Computed values

At the ωB97X-D3(BJ) level, the transition state of the gas-phase oxidative addition Ru(chd)(CO)2 + HF → RuH(chd)F(CO)2 (singlet path; chd: 1,3-cyclohexadiene) shows a F-H distance (breaking bond) of 1.43 Å, a F-H Mayer bond order (breaking bond) of 0.24, a Ru-F distance (forming bond) of 2.14 Å, a Ru-F Mayer bond order (forming bond) of 0.45, a Ru-H distance (forming bond) of 1.60 Å and a Ru-H Mayer bond order (forming bond) of 0.59.
According to r2SCAN molecular dynamics, a primary Al recoil in AlAs [F-43m] (bonded to 4 As, 144-atom cell at 0 K, kicked along [-1 -0.72 0.65], 11° from pointing at a bonded neighbour, on a line that passes 0.5 Å from the As atom 2.4 Å ahead, one trajectory after a recoil of 22.6 eV) has a distance of the struck atom from its site (at 3.56 fs) of 0.45 Å, a distance of the struck atom from its site (at 5.43 fs) of 0.67 Å, a distance of the struck atom from its site (at 7.48 fs) of 0.89 Å, a distance of the struck atom from its site (at 11.64 fs) of 1.15 Å, a distance of the struck atom from its site (at 17 fs) of 1.13 Å and a distance of the struck atom from its site (at 25.15 fs) of 1.09 Å.
At the r2SCAN on HSE06 geometries level, the C_N-O_N complex in Si2N2O [Cmc21] (charge +1, spin 1/2, about C1 symmetry, nucleus: Si with 2 O at 1.59 to 1.78 Å, 1 N at 1.69 Å and 1 C at 1.79 Å, 1.79 Å from the atom with the most spin) (remark: the isotropic part lacks core polarization) shows an isotropic ²⁹Si hyperfine coupling a of 46.1 MHz and an axial ²⁹Si hyperfine coupling b (A∥ = a + 2b) of -1.41 MHz.
According to rev-vdW-DF2, atomic B on the Mo/Si-terminated tetragonal MoSi2(110) surface (1.9 B atoms/nm², most stable site) (remark: this method missed its lab check on pure metals) has an adsorption energy (B taken from gaseous BH3 minus 3/2 H2, negative if exothermic) of -0.35 eV.
According to binary-encounter-Bethe (BEB) theory on G0W0 levels//ωB97X-D3(BJ), gaseous Ir(NH2)2 (name: diamidoiridium) (remark: not checked against measurements) has a peak total electron-impact ionization cross section of 13.6 Å² and an electron energy at the peak of the ionization cross section of 70 eV.
At the PBE0-D3(BJ)/SMD//B3LYP-D4 level, the aqueous cleavage of the Si-O bond of Si(OH)3-OAs(OH)2 (a cluster model of arsenic-doped oxide) by H3PO4 with H3O⁺ (3 further explicit waters, etchant at 1 mol/L, its parts already together, associative path) (remark: this method missed its lab check; a structure keeps a stray imaginary mode) shows a Gibbs energy of the reactant complex relative to the separated reactants (25 °C) of 2.5 kJ/mol.
According to DFT-r2SCAN, an O vacancy in amorphous In-Sn-Zn oxide (In:Sn:Zn = 3:1:2) (mean over sites, Fermi level at the conduction band minimum, against ½O2) (remark: a learned potential made the glass; not checked against measurements; some of its traps are shallow in r2SCAN, and may ionise in a larger cell; at some sites another trap is over 1 eV lower) has a formation energy (charge 0) of 3.36 eV.
According to HSE06 on r2SCAN geometries, an O vacancy with one H 2.3 Å away (charge 0; as H on metal; the missing O was bonded to 3 In and 1 Zn; the metals nearest to the vacant site are In at 1.9 Å, In at 2.0 Å, In at 2.7 Å, Zn at 2.7 Å and In at 3.4 Å) in amorphous InGaZnO_x (In/Ga/Zn molar ratio 5/1/3) (remark: not checked against measurements; a learned potential made the glass; the structure isn't a minimum in HSE06; this form is never the stable one in HSE06) has a standard deviation of the whole ESR pattern from In, Ga and H hyperfine splittings of 209.2 mT, a standard deviation of the whole ESR pattern from In, Ga and H hyperfine splittings (without the nucleus that adds most) of 134.4 mT and a participation ratio of the spin (as a share of a cell of about 170 atoms) of 0.052.
At the HSE06 (relaxed in HSE06) level, interstitial F in amorphous In-Ga-Zn oxide (In:Ga:Zn = 2:1:2) (mean over sites) (remark: a learned potential made the glass; not checked against measurements; a lower hop is often missed; one hop doesn't show how mobile it is) shows a lowest single-hop barrier (charge -1, F moves to another place) of 0.77 eV.
At the DFT-r2SCAN level, a Ga atom (neighbours O at 1.82, 1.83, 1.84 and 1.93 Å; nearest metal In at 3.10 Å; 2.08 Å from the defect) at an O vacancy (charge +2; the missing O was bonded to 1 In, 1 Ga and 1 Zn; nearest metals Ga at 2.1 Å, Zn at 2.1 Å, In at 2.2 Å, Ga at 3.1 Å and Ga at 3.3 Å) in amorphous InGaZnO_x (In/Ga/Zn molar ratio 3/2/1) (remark: not checked against measurements; a learned potential made the glass; without the cell's charged background, about 0.2 eV higher per unit of positive charge; with the core hole its sign may differ) shows an initial-state Ga 1s binding-energy shift (relative to its element's mean in the defect-free film) of 0.58 eV and an initial-state Ga 1s binding-energy shift (relative to the same atom without the defect) of 0.73 eV.
According to HSE06 on r2SCAN geometries, an O atom (bonded to 1 In and 3 Zn; to 4 Zn without the defect; 2.72 Å from the defect) at interstitial H (charge +1; as a hydroxyl; nearest metals Zn at 2.4 Å, Ga at 2.4 Å, In at 2.4 Å, Zn at 2.6 Å and In at 2.7 Å) in amorphous InGaZnO_x (In/Ga/Zn molar ratio 2/1/3) (remark: such values missed their lab check; a learned potential made the glass; includes a lasting rearrangement of the glass) has a quadrupole coupling C_Q of ¹⁷O of -2.94 MHz.
According to ωB97M-V//ωB97X-D3(BJ), gaseous CoCp(py)⁺ (cation of: (cyclopentadienyl)(pyridine)cobalt) has a ground-state spin multiplicity of 4.
At the PBEsol ΔSCF on r2SCAN+rVV10 geometries level, a surface W atom (bonded to 10 W, and to S of the adsorbate; level with the adsorbate-free surface's top heavy atom; one of 4 alike) beside reacted COS (split into CO (on W) and S (on W)) on clean (110) surface of tungsten (coverage 0.88 per nm²) (remark: its lab check passed, but had no case like this; other products may be lower) shows a core-level W 4f7/2 binding energy (from the Fermi level, calibrated to one measured line) of 31.28 eV and a core-level W 4f7/2 binding-energy shift (relative to the substrate's own line) of -0.11 eV.
According to DFT-PBEsol, the band of the antisymmetric deformation of CH3 bonded to N (mixed with the umbrella of CH3 bonded to N; 12 modes per cell) at the reacting site after the step La-O-H* + Hf(NMe2)4 → La-O-Hf(NMe2)3* + HNMe2 (earlier: LaCp3 binds at O-H and loses Cp as CpH, then H2O replaces the grafted group's Cp with OH, releasing CpH (twice)) on α-cristobalite SiO2(101) surface with 4.9 single silanol groups per nm² (1.6 nm² cell) (remark: such values missed their lab check in r2SCAN+rVV10; another conformer than in r2SCAN+rVV10; other bonds also changed, which the equation doesn't show; the product may have lower forms) has a harmonic wavenumber (intensity-weighted mean) of 1416 cm-1.
According to LAK on r2SCAN geometries, a Ga atom (bonded to 4 O and 1 H; to 4 O without the defect; 1.90 Å from the defect) at an O vacancy with one H 2.3 Å away (charge -1; as H on metal; the missing O was bonded to 3 Ga; the metals nearest to the vacant site are Ga at 1.0 Å, Ga at 1.7 Å, Ga at 3.0 Å, Ga at 3.5 Å and Ga at 3.6 Å) in amorphous Ga2O3 (a-Ga2O3) (remark: such values missed their lab check; a learned potential made the glass; metals trap two of the electrons; includes a lasting rearrangement of the glass) has a quadrupole coupling C_Q of ⁷¹Ga of -19.4 MHz.
At the B2GP-PLYP-D3(BJ)//ωB97X-D3(BJ) level, gaseous La(NH2)(NMe2)2 (name: amidobis(dimethylamido)lanthanum) (remark: not checked against measurements) shows a vertical ionization energy of 7.28 eV, an adiabatic ionization energy of 6.65 eV, a vertical electron affinity of 0.16 eV, an adiabatic electron affinity of 0.29 eV and an anion vertical detachment energy of 0.44 eV.
According to r2SCAN+rVV10, a shorted capacitor of polar (Pca21) HfO2 (111) between Ru(0001) electrodes (6 cation planes thick, hcp Ru strained to fit the film, abrupt single-domain model, polarization counted from cubic fluorite, with 1 O added for each outermost cation at its top interface, polarized toward the top interface, at the interface that the polarization points away from) (remark: not checked against measurements) has an areal density of contacts from the film's O to the electrode's Ru of 11.1 per nm², a shortest length of contacts from the film's O to the electrode's Ru of 1.98 Å, a mean length of contacts from the film's O to the electrode's Ru of 2.20 Å, an areal density of contacts from the film's Hf to the electrode's Ru of 31.2 per nm², a shortest length of contacts from the film's Hf to the electrode's Ru of 3.00 Å and a mean length of contacts from the film's Hf to the electrode's Ru of 3.42 Å.
At the TASK on r2SCAN geometries level, Zr-doped InAs (F-43m, 5.6×10²⁰ cm⁻³, 3.12% of In sites substituted) (periodic array of neutral dopants, at the undoped r2SCAN+rVV10 lattice, site symmetry 222, no spin-orbit coupling) (remark: not checked against measurements; another form is close in energy, and other methods may prefer it; dopant states pin the Fermi level, so the carrier count is an estimate) shows a spectral weight kept by the unfolded band (conduction band, at the level that one electron per dopant would reach) of 81 %, a share of the band on Zr (conduction band, at the level that one electron per dopant would reach) of 4.8 % and a share of the band on the replaced atom before doping (conduction band, at the level that one electron per dopant would reach) of 1.8 %.
At the rev-vdW-DF2 level, an ordered monolayer of the phosphonic acid C6H7O3P (R-PO(OH)2 → RPO3H* + ½ H2, R = phenyl) on (111) face of bare silver (remark: not checked against measurements; a small difference, which magnifies errors) shows a reaction energy per added molecule (on going from 3.47 to 3.97 per nm², negative if favourable) of -2.1 eV and a reaction energy per added molecule (on going from 3.97 to 4.63 per nm², negative if favourable) of -1.8 eV.
At the r2SCAN ΔSCF on r2SCAN+rVV10 geometries level, a C atom (in a molecule with no bond to the surface; bonded to 3 H and O; 7.3 Å above the adsorbate-free surface's top heavy atom) of intact adsorbed Hf(OMe)4 on Ru(0001), with a full layer of H in fcc hollows (coverage 0.99 per nm²) (remark: not checked against measurements; the hole is probably overscreened in this small cell; a charge-transfer final state, so the main line may lie higher) shows a core-level C 1s binding-energy shift (relative to C bonded to 3 H and O in gaseous Hf(OMe)4, after adding the adsorbate-free surface's work function) of 0.57 eV and a final-state (screening) part of the C 1s shift (relative to C bonded to 3 H and O in gaseous Hf(OMe)4, after adding the adsorbate-free surface's work function) of -0.43 eV.
According to ωB97M-V/SMD//B3LYP-D4, rupture of the Si–O linkage of SiH(CH3)2–OSiH3 by aqueous HF, as a cluster model of a silylated oxide or low-k film (3 further explicit waters, etchant at 1 mol/L, associative path) (remark: this method missed its lab check) has a Gibbs energy of the reactant complex relative to the separated reactants (25 °C) of 28.8 kJ/mol, a Gibbs energy of the intermediate relative to the separated reactants (adduct, 25 °C) of 81.9 kJ/mol, a Gibbs energy of the second transition state relative to the separated reactants (Si-O breaks and 2 H transfers, 25 °C) of 85.9 kJ/mol and a Gibbs energy of the product complex relative to the separated reactants (25 °C) of 20.6 kJ/mol.
According to rev-vdW-DF2, AlI2 adsorbed on Al/Cu-terminated η2-CuAl(001) (axes b < c < a) (remark: some starts fell apart, so it may be short-lived) has a net Bader charge on the adsorbate of -0.65 e, a work function change on adsorption (one adsorbate per 1.23 nm²) of 0.24 eV and a highest harmonic wavenumber of the adsorbate of 294 cm-1.
At the DFT-HSE06 level, the F_O-La_Zr complex in zircon (ZrSiO4) (charge -1, spin 1/2, about Cs symmetry, nucleus: O with 1 Si at 1.61 Å and 2 Zr at 2.18 to 2.21 Å, 2.21 Å from the atom with the most spin, mean of 2 alike) (remark: this charge is never the stable one) shows a principal ¹⁷O hyperfine value (smallest in size) of 2.06 MHz, a principal ¹⁷O hyperfine value (middle in size) of 7.84 MHz, a principal ¹⁷O hyperfine value (largest in size) of 8.28 MHz and a core-polarization part of the isotropic ¹⁷O hyperfine coupling of 0.74 MHz.
According to transition-state theory with Eckart tunneling on ωB97M-V//ωB97X-D3(BJ), the protonolysis reaction Rh(OH)2Cl(g) + H2O(g) → Rh(OH)3(g) + HCl(g) (remark: this method missed its lab check on rates) has a log10 of the reaction probability per collision (100 °C, high-pressure limit) of -11.8, a log10 of the reaction probability per collision (200 °C, high-pressure limit) of -10.1, a log10 of the reaction probability per collision (300 °C, high-pressure limit) of -9.0 and a log10 of the reaction probability per collision (400 °C, high-pressure limit) of -8.2.
According to transition-state theory with Eckart tunneling on CCSD(T)//ωB97X-D3(BJ), gas-phase ligand exchange between GaH(CH3)2 and AlH3 to form GaH2(CH3) and AlH2(CH3) (remark: not checked against measurements; in ωB97M-V at 300 °C it's limited by collisions, so only an upper bound; overstated, as the saddle lies below the reactants; its basis overbinds saddles with such heavy atoms, so the barrier is probably too low) has a log10 of the rate constant in cm³ molecule⁻¹ s⁻¹ (100 °C, high-pressure limit) of -9.3, a log10 of the rate constant in cm³ molecule⁻¹ s⁻¹ (200 °C, high-pressure limit) of -9.3, a log10 of the rate constant in cm³ molecule⁻¹ s⁻¹ (300 °C, high-pressure limit) of -9.5 and a log10 of the rate constant in cm³ molecule⁻¹ s⁻¹ (400 °C, high-pressure limit) of -9.8.
According to ωB97M-V//ωB97X-D3(BJ), the product complex of the gas-phase protolysis Rh(CH2CHCHCH2)Cp + PH3 → Rh(CH2CHCHCH2)(PH2) + CpH (singlet) (remark: not checked against measurements) has an enthalpy at 298 K relative to the separated reactants of 35.5 kJ/mol.
At the HISS level, O interstitial near the amorphous Al2O3/amorphous InGa3Zn2O8 interface (2.2 Å into the amorphous InGa3Zn2O8 from interface 1, bonded to 1 Al + 1 In + 1 Zn at charge +2, bonded to 2 Al + 1 Ga + 1 Zn at charge -2) (remark: one site in one model; includes a wider rearrangement of the stack; the defect moves or rebonds away from this site; not converged with the cell's size; the same calculation in HSE06 missed its lab check) shows a transition level above valence band of amorphous InGa3Zn2O8 (+2/0) of 1.76 eV.
At the RPBE on rescaled r2SCAN geometries level, a free-standing [110] nanowire (d = 0.6 nm) of TaC [Fm-3m] (8 atoms per repeat, as Ta4C4) (remark: this method missed its lab check on elements' work functions; counted from a Fermi level inside its gap) shows a work function of 3.84 eV.
At the DD-RSH-CAM level, Rh_Ga in zincblende GaSb shows a distance from the Rh atom to its nearest neighbour, Sb (charge 0) of 2.50 Å, a displacement of the Rh atom from the lattice site (charge 0) of 0.26 Å, a distance from the Rh atom to its nearest neighbour, Sb (charge -1) of 2.52 Å, a displacement of the Rh atom from the lattice site (charge -1) of 0.17 Å, a distance from the Rh atom to its nearest neighbour, Sb (charge -2) of 2.52 Å and a displacement of the Rh atom from the lattice site (charge -2) of 0.20 Å.
At the r2SCAN+rVV10//rev-vdW-DF2 level, Si3H8* → SiH3SiH2* + SiH3* on I-precovered, Si-terminated Mo3Si(110) (5.9 I/nm²) (1.35 nm² cell) (remark: the same calculation in rev-vdW-DF2 missed its lab check on clean surfaces' barriers; it may split as it lands; the layer rearranges into a higher form than its reference, and a lower one may exist; no saddle, and the path may rise further) shows an energy of the proposed path's top above the adsorbed reactant of 1.68 eV.
According to r2SCAN-D4//rev-vdW-DF2, gaseous Ga2(tBu)4(CH5N2)2 in the saturated vapor over solid Ga2(tBu)4(CH5N2)2 (CH5N2 has SMILES C[N-]N) (molecular crystal, space group P21/c, 2 formula units per primitive cell, hypothetical packing copied from the Al analogue, an ordered model of a disordered crystal) (remark: the same calculation in rev-vdW-DF2 missed its lab check on differences between like compounds; melting and decomposition are ignored; this method overstates metal-organics' vapor pressures, on average over tenfold) has a mole fraction (at the temperature where the vapor pressure is 1 Torr) of 1.
According to PW6B95-D3(BJ)//ωB97X-D3(BJ), the reactant complex of the gas-phase abstraction Al(CH3)3 + Br → Al(CH2)(CH3)2 + HBr (doublet) (remark: not checked against measurements) has an enthalpy at 298 K relative to the separated reactants of -133.9 kJ/mol.